TlRuO3 in R-3 by DFT (r2SCAN) -> highest magnetic moment on any atom 1.35 Bohr magnetons, Js 0.00 T, E(lowest non-FM order) − E(FM) -253 meV per magnetic atom
MnZnAl in I4mm by DFT (r2SCAN) -> highest magnetic moment on any atom 3.33 Bohr magnetons, Js 0.00 T, Fermi-level spin polarization magnitude 0.0 %, E(lowest non-FM order) − E(FM) -29.3 meV per magnetic atom